Computed values

MnPdLaGe2 (I-4m2) by SevenNet-0 (machine-learned potential) → incompressibility 79 GPa
Zn2MgHgSeTe3 (Pm) by HSE06 → calculated energy gap 1.08 eV